{"formula": "In2Ga3BAs6", "sg": "Pm", "xc": "r²SCAN", "remark": "doubtful: the cell and its end members may not have kept one structure", "energy of mixing from In5BAs6 and Ga5BAs6 in the Pm structure [meV/atom]": 20.83}